| compound | symmetry | case | functional | remark | formation energy [eV/atom] |
|---|---|---|---|---|---|
| hexagonal OsRe7 | P-6m2 | - | PBEsol | - | -0.03 |
| tetragonal AlAgGeS4 | I-4 | - | SOGGA | - | -0.55 |
| rhombohedral Fe5V3 | R32 | - | PET-OMat-S (machine-learned potential) | - | -0.10 |
| LaCuGa2 | R-3m | - | LAK | doubtful: it includes the strain energy of another functional's geometry | -0.54 |
| monoclinic V3Ti2C4 | C2/m | - | r2SCAN | - | -0.80 |
| tetragonal PtZr4Ge | I422 | - | LDA | - | -0.76 |
| tetragonal ZrScGe | P4/nmm | - | r2SCAN | - | -0.77 |
| Co3RuPd4Si4 | I-42m | - | BEEF-vdW | doubtful: it includes the strain energy of another functional's geometry | -0.44 |
| tetragonal In6ZrAl | P4/mmm | - | LDA | - | -0.08 |
| hexagonal InTi3N2 | P63/mmc | - | r2SCAN | - | -1.45 |
| triclinic AuPSe4 | P-1 | - | r2SCAN+D3(BJ) | - | -0.08 |
| monoclinic Zr3CaSr2N6 | C2/m | - | MS2 | doubtful: it includes the strain energy of another functional's geometry | -1.49 |
| cubic AuMgSb | F-43m | - | PBEsol | - | -0.44 |
| orthorhombic VNbN2 | Pmm2 | m/n superlattice, m = 1, n = 1 | rev-vdW-DF2 | - | -1.36 |
| tetragonal magnesium boronitride | P4/mmm | - | vdW-DF-cx | - | -0.97 |
| hexagonal SnNb4C2P | P-6m2 | - | HSE06 | - | -0.77 |
| tetragonal scandium orthoarsenate | I41/a | - | RPA@r2SCAN | - | -2.56 |
| monoclinic InCoSi | P21/m | - | HSE06 | - | -0.02 |
| Li2MgCdAs2 | P-4m2 | - | LDA | doubtful: it includes the strain energy of another functional's geometry | -0.62 |
| monoclinic Al5CuNi2 | Pm | - | HSE06 | doubtful: it includes the strain energy of another functional's geometry | -0.33 |
| tetragonal Mg4AgRb3Sb4 | I4mm | - | revTPSS | doubtful: it includes the strain energy of another functional's geometry | -0.45 |
| cubic AgPt4Ca | F-43m | - | PET-MAD-S 1.6 (machine-learned potential) | - | -0.59 |
| rhombohedral B5N2PAs2 | R3m | - | r2SCAN | - | -0.06 |
| monoclinic YHgOSe | C2 | - | TM | doubtful | -2.02 |